Calculated properties

formula & symmetry & case & theory & remark & surface energy per unit area [J m⁻²] \\
\hline
YScInN3 & Imm2 & (010) surface, 9.5 Å film & PBE & - & 0.9 \\
alpha-GeTe & - & (11$\bar{2}$0) surface plane, 8.3 Å thick film & r2SCAN & doubtful: it includes the strain energy of another functional's geometry & 0.2 \\
MgIn2N2 & R-3m & (11-20) surface, 8.3 Å film & SevenNet-l3i5 (machine-learned potential) & - & 1.0 \\
rhombohedral perovskite BiAlO$_{3}$ & - & (11$\bar{2}$0) surface plane, 5.4 Å thick film & PBEsol & - & 0.8 \\
rhombohedral GaN (gallium nitride) & R$\bar{3}$m & (11$\bar{2}$0) surface plane, 7.9 Å thick film & LDA & doubtful: it includes the strain energy of another functional's geometry & 1.8 \\
orthorhombic TiTaSiGe & Pmn2$_{1}$ & (100) surface plane, 5.2 Å thick film & revPBE & doubtful: it includes the strain energy of another functional's geometry & 1.5 \\
monoclinic Sn$_{4}$Ge$_{3}$ (tin germanide) & C2/m & (001) surface plane, 6.2 Å thick film & r2SCAN & doubtful: it includes the strain energy of another functional's geometry & 0.2 \\
trigonal CoNi$_{2}$Si$_{6}$ (cobalt nickel silicide) & P$\bar{3}$m1 & (10$\bar{1}$0) surface plane, 13.1 Å thick film & vdW-DF & doubtful: it includes the strain energy of another functional's geometry & 1.3 \\